{"formula": "free-standing cubic (P-43m) HfO2(111) slab with 5 cation layers", "case": "after replacement of 2 O with 2 NH per 44 Å² on each of the two surfaces", "xc": "LDA on r²SCAN+rVV10 geometries", "remark": "not checked against measurements; the film left that phase as it relaxed, and what it became depends on the search; sensitive to the arrangement of H", "magnitude of the difference between its faces' vacuum levels [eV]": 1.79}
{"formula": "isolated slab with 6 metal-atom layers built from bulk P21/c Hf0.5Zr0.5O2 in the (001) orientation", "case": "alternating Hf and Zr planes, 1 HCl adsorbed per 27 Å² cell on each surface", "xc": "r²SCAN on r²SCAN+rVV10 geometries", "remark": "not checked against measurements; sensitive to the arrangement of H", "magnitude of the difference between its faces' vacuum levels [eV]": 0.67}
{"formula": "isolated slab with 6 metal-atom layers built from bulk P21/c ZrO2 in the (100) orientation", "case": "after replacement of 1 O with 1 NH per 28 Å² on each of the two surfaces", "xc": "HSE06 on r²SCAN+rVV10 geometries", "remark": "not checked against measurements; sensitive to the arrangement of H", "magnitude of the difference between its faces' vacuum levels [eV]": 0.00, "change in ionisation energy from the bare film (from the bulk band edge, mean of both faces) [eV]": -1.50}
{"formula": "freestanding (01-12)-oriented α-Al2O3 (corundum structure, R-3c) film 8 cation layers thick", "case": "hkl in the 4.8 × 4.8 × 13.0 Å cell setting, 1 HF/24 Å² adsorbed on each face", "xc": "r²SCAN+rVV10", "remark": "not checked against measurements; sensitive to the arrangement of H", "magnitude of the difference between its faces' vacuum levels [eV]": 0.00, "change in ionisation energy from the bare film (from the bulk band edge, mean of both faces) [eV]": 1.41}
{"formula": "free-standing (001)-cut slab of Pbca TiO2 (brookite) containing 6 layers of metal atoms", "case": "indexed with a = 9.2 Å, b = 5.4 Å, c = 5.1 Å, 2 × (O → NH) per 50 Å² on each surface", "xc": "r²SCAN+rVV10", "remark": "not checked against measurements; sensitive to the arrangement of H", "magnitude of the difference between its faces' vacuum levels [eV]": 0.01, "change in ionisation energy from the bare film (from the bulk band edge, mean of both faces) [eV]": -0.72}